Computed values

crystal	symmetry	functional	Griffith fracture toughness (RPA) [MPa √m]
β-beryllium monoxide	-	derived from r2SCAN, and from the RPA on the lowest face (on RPBE's orbitals, with r2SCAN's relaxation)	0.845
Ruddlesden-Popper Ba2SnO4	I4/mmm	derived from r2SCAN+rVV10, and from the RPA on the lowest face (on RPBE's orbitals, with r2SCAN+rVV10's relaxation)	0.426
hexagonal KCa(CO₃)F (potassium calcium fluorocarbonate)	P6̄m2, hexagonal	derived from r2SCAN, and from the RPA on the lowest face (on RPBE's orbitals, with r2SCAN's relaxation)	0.282
LaSnH	Cmcm	derived from r2SCAN, and from the RPA on the lowest face (on RPBE's orbitals, with r2SCAN's relaxation)	0.438
BaSr3Sb2O	I4mm	derived from r2SCAN+rVV10, and from the RPA on the lowest face (on RPBE's orbitals, with r2SCAN+rVV10's relaxation)	0.254
Mg2ZnO3	P-3m1	derived from r2SCAN, and from the RPA on the lowest face (on RPBE's orbitals, with r2SCAN's relaxation)	0.71
tetragonal Sr₂Ca₂P₂O	I4/mmm, tetragonal	derived from r2SCAN+rVV10, and from the RPA on the lowest face (on RPBE's orbitals, with r2SCAN+rVV10's relaxation)	0.38
antifluorite dilithium oxide	-	derived from r2SCAN, and from the RPA on the lowest face (on RPBE's orbitals, with r2SCAN's relaxation)	0.477
cubic CaF₂ (calcium difluoride)	Fm3̄m, cubic	derived from r2SCAN, and from the RPA on the lowest face (on RPBE's orbitals, with r2SCAN's relaxation)	0.332
Na4OBr2	I4/mmm	derived from r2SCAN+rVV10, and from the RPA on the lowest face (on RPBE's orbitals, with r2SCAN+rVV10's relaxation)	0.132
orthorhombic ordered Ge₀.₅Si₀.₅O₂	Cmmm, orthorhombic	derived from r2SCAN, and from the RPA on the lowest face (on RPBE's orbitals, with r2SCAN's relaxation)	1.153
tetragonal Be₂GeSiN₄	I4̄, tetragonal	derived from r2SCAN, and from the RPA on the lowest face (on RPBE's orbitals, with r2SCAN's relaxation)	1.465